DFT results

1. 4H-SiC, vacancy on the Si sublattice adjacent to F at an interstitial site, 4H polytype, charge -1, spin 1, on the hexagonal site of Si, about Cs symmetry, nucleus: C with 4 Si at 1.87 to 1.90 Å, 2.89 Å from the atom with the most spin, mean of 2 alike: r2SCAN on HSE06 geometries (remark: in a test radical the isotropic part was over 25% off the all-electron value) carbon-13 contact hyperfine coupling 8.36 MHz, b(¹³C) (where A∥ = a + 2b) 1.53 MHz